Calculated properties

* ordered AlAs0.5Sb0.5 in P-4m2, +2% biaxial strain in the (001) plane: GGA-PBE strain normal to the (001) plane -1.914 %
* LaYAl2O6 in I-42m, +1.6% biaxial strain in the (001) plane: GGA-PBEsol strain normal to the (001) plane -1.100 %
* tetragonal cesium lead triiodide, +2% biaxial strain in the (001) plane: GGA-PBE strain normal to the (001) plane -0.907 %
* ThGa2 in I41/amd, +0.8% biaxial strain in the (001) plane: r²SCAN strain normal to the (001) plane -0.425 %
* ordered In0.5Ga0.5Se in P4/mmm, +1.5% biaxial strain in the (001) plane: GGA-PBEsol strain normal to the (001) plane -1.663 %
* rutile hafnia, +2% biaxial strain in the (001) plane: GGA-PBE strain normal to the (001) plane -1.140 %
* NbZrCrN3 in I4mm, +1% biaxial strain in the (001) plane: GGA-PBE strain normal to the (001) plane -0.640 %
* CsY2CAs in P4mm, -0.5% biaxial strain in the (001) plane: GGA-PBE strain normal to the (001) plane 0.305 %
* ordered TiTa0.5Nb0.5Ru2 in P4/mmm, -1% biaxial strain in the (001) plane: GGA-PBEsol strain normal to the (001) plane 1.504 %
* KLaSn2O6 in I-42m, -1.5% biaxial strain in the (001) plane: GGA-PBEsol strain normal to the (001) plane 1.167 %
* chalcopyrite CuAlSe2 in I-42d, +3% biaxial strain in the (001) plane: GGA-PBEsol strain normal to the (001) plane -3.823 %
* Sr2NbTiO6 in P4/mmm, +3% biaxial strain in the (001) plane: GGA-PBEsol strain normal to the (001) plane -1.417 %